Calculated properties

gallium mononitride, +1% [1-100] uniaxial strain
functional: WC
energy relative to the unstrained cell: 0.803 meV/atom

PtIr2NiSi4 (Pm)
functional: PET-OMat-S (machine-learned potential)
volume: 14 Å³ per atom